Simulation summary

formula & symmetry & method & enthalpy of formation [eV/atom] \\
\hline
Ca3Ag2Au & P4/mmm & r²SCAN & -0.46 \\
Ba1 K1 Nb1 Se4 & P2$_{1}$/m & r2SCAN+rVV10 & -1.50 \\
Ba2 Mg12 Sn7 & P$\bar{3}$ & r²SCAN & -0.39 \\
C$_{5}$H$_{13}$N$_{3}$O$_{4}$S & P$\bar{1}$ & r2SCAN+rVV10 & -0.53 \\
Al1 In2 Y2 & C2/m & r²SCAN & -0.57 \\
Au1 Cl6 K2 Tl1 & P$\bar{1}$ & r2SCAN+rVV10 & -1.35 \\
Bi2 La4 N2 P1 & C2/m & r2SCAN+rVV10 & -1.38 \\
Ag9 La11 Ni4 & Cmmm & r²SCAN & -0.27 \\
CaLaCuTe3 & Cmcm & r2SCAN+rVV10 & -1.39 \\
Cs2 K1 O7 Pa2 & I4/mmm & r²SCAN & -2.94 \\
Fe2 Ni9 Ti1 & P4/mmm & r²SCAN & -0.22 \\
Ag3 Ga2 Zn1 & Pmmn & r²SCAN & 0.01 \\
Ag1 Al2 Ni3 Zr2 & P3m1 & r²SCAN & -0.50 \\
Co1 F9 Ni2 Tl3 & P$\bar{3}$m1 & r2SCAN+U & -2.19 \\
Ga1 Pt2 Zr1 & Fm$\bar{3}$m & r²SCAN & -0.90 \\
C$_{14}$H$_{20}$O$_{6}$ & P$\bar{1}$ & r2SCAN+rVV10 & -0.40 \\
RuSb2Te & Immm & r2SCAN+rVV10 & -0.25 \\
C2 Sc1 Zr3 & P$\bar{3}$m1 & r²SCAN & -0.64 \\
F1 H1 O1 V1 & P2$_{1}$2$_{1}$2$_{1}$ & r2SCAN+U & -2.10 \\
Br4 Na10 O3 & I4/mmm & r²SCAN & -1.59 \\
C$_{8}$H$_{9}$NS & P2$_{1}$/c & r2SCAN+rVV10 & -0.06 \\
O6 Pd3 Pt1 Rb2 & R$\bar{3}$m & r²SCAN & -0.93 \\
As2 Pt1 Sr1 & P2/m & r²SCAN & -0.94 \\
Cs3InCl4 & Cmcm & r2SCAN+rVV10 & -2.00 \\
Cl6 Os1 Rb1 & R$\bar{3}$m & r2SCAN+rVV10 & -1.15 \\
Ca1 Y4 Zn5 & P4/mmm & r²SCAN & -0.36 \\
Ni1 S4 Sc6 & Cmcm & r²SCAN & -1.63 \\
Mg3 Pt3 Sc1 & Cmmm & r²SCAN & -0.88 \\
Br8 In2 Sr1 U1 & P$\bar{1}$ & r2SCAN+U & -1.51 \\
Ag1 Ba1 Mn1 Se3 & P2$_{1}$/m & r²SCAN & -1.10 \\
C$_{11}$H$_{9}$BrCl$_{2}$O$_{2}$ & P$\bar{1}$ & r2SCAN+rVV10 & -0.20 \\
Ag3BiO3 & I41 & r²SCAN & -0.56 \\